{"compound": "Mg2CdZnO4", "space_group": "Pmm2", "method": "MACE-MPA-0 (machine-learned potential)", "remark": "doubtful: the cell and its end members may not have kept one structure", "E_mix (ref. Mg3ZnO4 and Cd3ZnO4, both Pmmm) [meV/atom]": 49.58}
{"compound": "MgCd2ZnO4", "space_group": "Pmmm", "method": "PBE", "remark": "doubtful: it includes the strain energy of another functional's geometry", "E_mix (ref. Mg3ZnO4 and Cd3ZnO4, both Pmmm) [meV/atom]": 93.19}